Within r²SCAN+U, Cu2Ge3O8 (C2/m) is found to have an atomic volume of 10 Å³ per atom.
Within r²SCAN, Ce₂Dy₆Lu₄Pt₃Al₂Sn₇O₄₂ (P-3m1) is found to have a bulk elastic modulus of 198 GPa.